DFT results

NiAl [Pm-3m], P at a vacancy trap on the Al sublattice, 8 Ni and 6 Al around the phosphorus atom
functional: r²SCAN
lowest of the three local vibrational mode energies of P (host atoms fixed): 30 meV
P LVM energy (middle of 3 modes, fixed host): 30 meV
highest of the three localised-mode energies of phosphorus (frozen host): 30 meV

Rh [Fm-3m], interstitial phosphorus (Pᵢ) diffusion, highest-energy TS for 3D migration, P neighbors: 4 Rh
functional: r²SCAN
lower local-mode energy ħω_⊥ of phosphorus transverse to the path (frozen host): 66 meV
higher vibrational energy ħω of P perpendicular to the migration path (host atoms fixed): 66 meV